DFT results

Formula  Case  Functional  Remark  Result
hydroxylated (101) face of α-cristobalite SiO₂ with 4.9 OH nm⁻² present as single silanols  band of the antisymmetric C-H stretch of CH3 bonded to C (the lower in wavenumber of 2 such; 2 modes per cell) at the reacting site after the step O-H* + Hf(MeCp)2Me(OMe) → O-Hf(MeCp)2(OMe)* + CH4, 1.6 nm² supercell  DFT (PBEsol)  such values missed their lab check in r2SCAN+rVV10; the product may have lower forms  harmonic wavenumber (intensity-weighted mean) 3020 cm-1
amorphous phase of ZrO₂  reaction Zr-O + NH3 → Zr-NH2 + H-O of one molecule with one Zr-O bond, single reaction site picked for a low TS: breaking bond 2.03 Å, first shell of attacked Zr 7 O, first shell of leaving O 3 Zr, angles to the bond at leaving atom 106° and 110°  r²SCAN on r²SCAN+rVV10 geometries  barely checked against measurements; a learned potential made the glass; other bonds change too; probably about 0.2 eV too low, to judge by coupled cluster on molecules; the search is unsure in glasses with a metal; includes the molecule's move from another atom, where it may react more easily; the attacked bond doesn't fully break  activation barrier (from the molecule's lowest state beside the bond) 0.58 eV
pristine Co(0001)  MoCl5 adsorbed on a full inhibitor layer of acetylacetone (enol) (bound by Hacac → C5H7O2* + ½ H2; 2.7 per nm²), less one molecule per cell,, 1.47 nm² surface unit cell  transition-state theory on optB88-vdW//r²SCAN+rVV10  not checked against measurements; the inhibitors move aside, over an unknown barrier; with estimated vibrations  Arrhenius activation energy of molecular desorption (400 °C) 4.18 eV; log10 of the rate constant of molecular desorption in s⁻¹ (250 °C) -22.4; log10 of the rate constant of molecular desorption in s⁻¹ (400 °C) -13.4; log10 of the rate constant of molecular desorption in s⁻¹ (550 °C) -7.7
interstitial H in amorphous In-Ga-Zn-O with an In:Ga:Zn atomic ratio of 1:4:1  simulation cell of 174 atoms, sample ID 8  DFT (r2SCAN)  a learned potential made the glass; the activation energy is too high, to judge by measurements  long-range migration barrier from the deepest site (charge +1) 1.56 eV
wurtzite indium mononitride  interstitial cobalt (Coᵢ)  DD-RSH-CAM  this charge state isn't settled  distance from the Co atom to its nearest neighbour, N (charge +2) 2.06 Å
isolated neutral Ni–Ag diatomic system  state: lowest found, energy reference: free atoms  scalar-relativistic PBE0  not checked against measurements  interaction energy (2.2 Å apart) -1.466 eV
m-ZrO₂ (space group P21/c) with substitutional La at 6.25% and Ce at 3.12% of cation sites plus charge-compensating vacancies at 1.56% of O sites  stress-free, Zr₂₉La₂CeO₆₃ SQS supercell, one configuration  DFT (r2SCAN)  not checked against measurements  shortest edge of the pseudocubic cell 5.190 Å; middle edge of the pseudocubic cell 5.271 Å; longest edge of the pseudocubic cell 5.344 Å
amorphous indium gallium zinc oxide with an atomic ratio of In:Ga:Zn = 2:1:1  O atom (bonded to 1 In, 1 Ga and 1 Zn; 3.01 Å from the defect) at an O vacancy holding one H (charge -1; as H on metal; the missing O was bonded to 1 Ga and 2 Zn; nearest metals Zn at 1.6 Å, Ga at 1.6 Å, Zn at 2.2 Å, Zn at 2.6 Å and In at 3.3 Å)  DFT (r2SCAN)  not checked against measurements; a learned potential made the glass; the structure isn't a minimum in HSE06; it may ionize in a larger cell; metals trap two of the electrons, and in HSE06 such forms are almost never as stable as charge +1; without the cell's charged background, about 0.2 eV higher per unit of positive charge; with the core hole its sign may differ  initial-state O 1s binding-energy shift (relative to its element's mean in the defect-free film) -0.32 eV; initial-state O 1s binding-energy shift (relative to the same atom without the defect) -0.05 eV
the gas-phase reaction MoOBr3 + H2 → Mo(O)HBr2 + HBr  -  transition-state theory on r²SCAN-D4//PBE0-D3(BJ)  not checked against measurements  log10 of the rate per molecule in s⁻¹ under 100 Pa of the co-reactant (200 °C) -8.2; log10 of the rate per molecule in s⁻¹ under 100 Pa of the co-reactant (300 °C) -6.0; log10 of the rate per molecule in s⁻¹ under 100 Pa of the co-reactant (400 °C) -4.5
interstitial Mo in amorphous TiO₂  net charge +3, Fermi energy at midgap, cell average over ground-state sites  r²SCAN+rVV10 on r²SCAN geometries  not checked against measurements; a learned potential made the glass  solution energy (against bulk Mo) -3.08 eV; solution energy (against a free Mo atom) -9.06 eV
(0001) face of beta-Si₃N₄ bearing 6.0 NH₂ and 6.0 NH species per square nanometre  adsorbed product of the step N-H* + Si2H6 → N-SiH3* + SiH4, adsorbed at an areal density of 0.67/nm²  r²SCAN on r²SCAN+rVV10 geometries  the product may have lower forms  shift of the vacuum level by the adsorbate (relative to the adsorbate-free surface) 0.30 eV
non-crystalline InGaZnO₄ with 6.9 surface OH per nm²  reaction O-H* + O-SiH3* → (O)2SiH2* + H2 (later ligand exchange; following O-H* + SiH3(NiPr2) → O-SiH3* + HNiPr2; the grafted Si is bonded to one O of the surface), surface cell area 1.16 nm²  r²SCAN+rVV10  not checked against measurements; may be largely strain; one patch of a glass that a learned potential made  reaction energy (to the separated products) -0.75 eV; reaction energy (to the adsorbed products, before desorption) -0.83 eV; desorption energy of the gaseous product 0.08 eV